{"compound": "InSnSb", "space_group": "P6₃mc, #186", "method": "rSCAN", "formation energy [eV per atom]": 0.0}
{"compound": "Ni5Ge", "space_group": "Cmmm", "method": "rev-vdW-DF2", "remark": "doubtful: it includes the strain energy of another functional's geometry", "formation energy [eV per atom]": -0.2}
{"compound": "CaHfV2O8", "space_group": "I-4m2", "method": "r2SCAN", "formation energy [eV per atom]": -3.1}
{"compound": "BeCuGaTe3", "space_group": "Cm", "method": "SevenNet-0+D3(BJ) (machine-learned potential)", "formation energy [eV per atom]": -0.2}
{"compound": "YAgOS", "space_group": "R-3m", "method": "SevenNet-l3i5 (machine-learned potential)", "formation energy [eV per atom]": -1.9}
{"compound": "Zr₃Nb₃Ir₂", "space_group": "R32, #155", "method": "OFR2", "remark": "doubtful: it includes the strain energy of another functional's geometry", "formation energy [eV per atom]": -0.4}
{"compound": "MoNb₅N₆", "space_group": "P6̄m2, #187", "method": "PBEsol", "formation energy [eV per atom]": -1.1}
{"compound": "NaMgBN₂", "space_group": "I4̄m2, #119", "method": "PBEsol", "formation energy [eV per atom]": -0.7}
{"compound": "Y₄GaN₅", "space_group": "Immm, #71", "method": "optB88-vdW", "remark": "doubtful: it includes the strain energy of another functional's geometry", "formation energy [eV per atom]": -1.6}
{"compound": "WPt", "space_group": "P-1", "method": "r2SCAN", "formation energy [eV per atom]": -0.2}
{"compound": "Ba2SrIn2As4", "space_group": "C2/m", "method": "HSE06", "formation energy [eV per atom]": -1.0}
{"compound": "Ca2Al3", "space_group": "Fdd2", "method": "r2SCAN+D3(BJ)+SOC", "formation energy [eV per atom]": -0.3}
{"compound": "CsRbV₂P₄", "space_group": "F4̄3m, #216", "method": "PBEsol", "formation energy [eV per atom]": -0.3}
{"compound": "SrGe4Se2S3", "space_group": "Immm", "method": "r2SCAN+rVV10+SOC", "formation energy [eV per atom]": -0.6}
{"compound": "Ca₃Hg₂P₄", "space_group": "C2/m, #12", "method": "HSE06", "formation energy [eV per atom]": -0.7}
{"compound": "TaVPt₆", "space_group": "Cmmm, #65", "method": "PET-OMat-S (machine-learned potential)", "formation energy [eV per atom]": -0.6}
{"compound": "Cd₃Zn₅S₅Se₃", "space_group": "P3m1, #156", "method": "r2SCAN", "formation energy [eV per atom]": -0.9}
{"compound": "Mo₃WC₄", "space_group": "Cm, #8", "method": "optB86b-vdW", "remark": "doubtful: it includes the strain energy of another functional's geometry", "formation energy [eV per atom]": 0.2}
{"compound": "In₂SnTe₂S₃", "space_group": "P1, #1", "method": "r2SCAN", "formation energy [eV per atom]": -0.4}
{"compound": "SnGe₂Si₅", "space_group": "R3m, #160", "method": "PBEsol", "formation energy [eV per atom]": 0.1}
{"compound": "Sc2InAlN4", "space_group": "R-3m", "method": "PET-OMat-S+D3(BJ) (machine-learned potential)", "formation energy [eV per atom]": -1.3}
{"compound": "SrCa₂PbTe₂Se₂", "space_group": "P2/m, #10", "method": "AM05", "formation energy [eV per atom]": -1.4}
{"compound": "gallium arsenate", "space_group": "F4̄3m, #216", "method": "TM", "formation energy [eV per atom]": -1.3, "lab value": "GaAsO4 (P3121): formation enthalpy = -240.6 kcal/mol, or -1.739 eV/atom (298 K)"}
{"compound": "Be2CdZn2Te5", "space_group": "R3m", "method": "optB88-vdW", "formation energy [eV per atom]": -0.4}
{"compound": "CsRbMgSe₂", "space_group": "I4̄m2, #119", "method": "LDA", "formation energy [eV per atom]": -1.0}
{"compound": "CuSc₂InN", "space_group": "P4/mmm, #123", "method": "LDA", "formation energy [eV per atom]": -0.9}
{"compound": "Sr₄GeSeI₂", "space_group": "P2/m, #10", "method": "TM", "formation energy [eV per atom]": -1.5}
{"compound": "Na₂LiAg₃C₆", "space_group": "R32, #155", "method": "vdW-DF2", "formation energy [eV per atom]": 0.0}
{"compound": "LiHfIrGe", "space_group": "F4̄3m, #216", "method": "PBEsol", "formation energy [eV per atom]": -0.7}
{"compound": "V2PdGa", "space_group": "P4/mmm", "method": "RPA@r2SCAN", "formation energy [eV per atom]": -0.3}
{"compound": "PbCd4TeSe4", "space_group": "Cm", "method": "PET-MAD-S 1.6+D3(BJ) (machine-learned potential)", "formation energy [eV per atom]": -0.6}
{"compound": "SrPd₂Au₄", "space_group": "I4/mmm, #139", "method": "WC", "remark": "doubtful: it includes the strain energy of another functional's geometry", "formation energy [eV per atom]": -0.4}